DFT results

## YVAl6 (I4mm, #107), (1 0 0) slab, 6.0 Å thick film
PBEsol results
density of states within about 0.2 eV of the Fermi level: 0.715 states/eV per atom

## MnCoSb4 (P2/m)
PBEsol results
density of states within about 0.2 eV of the Fermi level: 0.483 states/eV per atom
spin polarisation near the Fermi level: -35.33 %
shear modulus (Hill average): 59.31 GPa
Young's modulus (Hill average): 146.1 GPa
largest spin moment on one atom: 2.042 μB